First-principles data

With PBE0-D3(BJ)//ωB97X-D3(BJ), we obtain for the gas-phase dissociative electron attachment e⁻ + Y(NH2)3 → Y(NH2)2 + NH2⁻ (remark: not checked against measurements) a thermochemical threshold energy at 0 K of 3.48 eV. Calculations on the gas-phase ion-pair formation e⁻ + SiMe3(SMe) → SiMe2(SMe)⁺ + CH3⁻ + e⁻ with CCSD(T)//ωB97X-D3(BJ) (remark: not checked against measurements) yield a thermochemical threshold energy at 0 K of 9.86 eV. Calculations on the gas-phase electron-impact dissociative ionization CI2 + e⁻ → I⁺ + CI + 2e⁻ with PBE0-D3(BJ)//ωB97X-D3(BJ) yield a thermochemical threshold energy at 0 K of 12.52 eV. Calculations on the gas-phase dissociative ionization e⁻ + RhCp(CO)(NCMe) → RhCp(CO) + MeCN⁺ + 2 e⁻ (NCMe: acetonitrile) with PBE0-D3(BJ)//ωB97X-D3(BJ) (remark: not checked against measurements; a ground state's spin is unsure) yield a thermochemical threshold energy at 0 K of 13.19 eV.